Crystal, Symmetry, Case, Theory, Calculated E_gap [eV]
TiSn2Se6, "C2/m, no. 12", uniaxial strain ε = -1.2% along [010], HSE06+D3(BJ), 0.47
Pb2CdSnSe4, "R3m, no. 160", uniaxial strain ε = +1.6% along [0001], HSE06, 0.71